Calculated properties

[PET-MAD-S 1.6 (machine-learned potential)] AlB5As6 (#38) (remark: doubtful: it includes the strain energy of another functional's geometry): ΔE_f = 0.32 eV/atom
[PBE+D3(BJ)] HgSiN2 (#187): ΔE_f = 1.17 eV/atom
[GGA-PBE] HgCdTe2 (#115): ΔE_f = -0.33 eV/atom
[GGA-PBE] Zr2SSe3, two-dimensional structure: ΔE_f = -1.27 eV/atom
[PET-OMat-S (machine-learned potential)] Re2S2SeTe, two-dimensional structure: ΔE_f = -0.19 eV/atom
[GGA-PBEsol] Zr2MoN3 (#71): ΔE_f = -1.43 eV/atom
[r2SCAN+rVV10] Al4P3Sb (#38) (remark: doubtful: it includes the strain energy of another functional's geometry): ΔE_f = -0.53 eV/atom
[MACE-MPA-0+D3(BJ) (machine-learned potential)] LiBiO2 (#99): ΔE_f = -1.63 eV/atom
[PBE+U] NaNi3O2F6 (P21/c): ΔE_f = -1.84 eV/atom
[DFT-LDA] YSc6AlN8 (Pm): ΔE_f = -2.12 eV/atom
[PET-OMAD-S (machine-learned potential)] In3AlGa2N6 (P31m): ΔE_f = -0.38 eV/atom
[PET-OMAD-S (machine-learned potential)] C15 TaV2 (#227): ΔE_f = -0.09 eV/atom
[r²SCAN] Au9Ag2CuIn3 (#156) (remark: doubtful: it includes the strain energy of another functional's geometry): ΔE_f = -0.05 eV/atom
[WC] MgHgTe10 (#12) (remark: doubtful: it includes the strain energy of another functional's geometry): ΔE_f = -0.03 eV/atom
[MS2] Ta2ZrN3 (#174) (remark: doubtful: it includes the strain energy of another functional's geometry): ΔE_f = -1.39 eV/atom
[BLYP] SnSiO4 (#164) (remark: doubtful: it includes the strain energy of another functional's geometry): ΔE_f = -1.60 eV/atom
[SCAN] Ta3Co8Al (C2/m) (remark: doubtful: it includes the strain energy of another functional's geometry): ΔE_f = -0.19 eV/atom
[GGA-PBE] Sc2BN3 (#164): ΔE_f = -0.74 eV/atom
[SevenNet-0 (machine-learned potential)] EuPd2Si2 (#139): ΔE_f = -0.84 eV/atom
[WC] ScAl3O6 (#146) (remark: doubtful: it includes the strain energy of another functional's geometry): ΔE_f = -3.26 eV/atom
[MACE-MPA-0 (machine-learned potential)] Zr3SiO8 (Immm): ΔE_f = -3.19 eV/atom
[rev-vdW-DF2] TiWTe4 (P-6m2): ΔE_f = -0.30 eV/atom
[SevenNet-0 (machine-learned potential)] MgZnSn4O10 (#38): ΔE_f = -1.75 eV/atom
[r2SCAN+D3(BJ)] Ga2SeS (#160): ΔE_f = -0.74 eV/atom